DFT results

BLYP run on β-Si3N4, (0001) surface, d_slab = 5.8 Å finished: ionization energy = 5.8 eV
DFT (PBE) run on MoW2S6, sheet finished: ionization energy = 5.7 eV
HSE03 run on WSeTe [P63mc], sheet, 2 layers (remark: doubtful: the step to a band edge, which was taken from another method's bands, may not hold here) finished: ionization energy = 4.2 eV
DFT (PBE) run on Mo2SeS3, sheet finished: ionization energy = 5.8 eV